Simulation summary

compound; system; theory; remark; initial-state O 1s core-level shift (CLS) from the mean O binding energy in the defect-free film [eV]; initial-state O 1s core-level binding energy shift relative to the same atom in the defect-free structure [eV]
melt-quenched amorphous InGaZnO4 (quench rate 270 K/ps); "O atom (neighbours Ga at 1.84 Å (which has 4 O), Ga at 1.92 Å (4 O), In at 2.24 Å (5 O), In at 2.46 Å (6 O); 3.13 Å from the defect) at an O vacancy (charge +2; the missing O was bonded to 1 In, 1 Ga and 1 Zn; nearest metals Zn at 1.7 Å, In at 2.1 Å, Ga at 2.9 Å, Zn at 3.2 Å and Zn at 3.5 Å)"; r2SCAN; "not checked against measurements; a learned potential made the glass; includes a lasting rearrangement of the glass; without the cell's charged background, about 0.2 eV higher per unit of positive charge; with the core hole its sign may differ"; 1.08; 1.09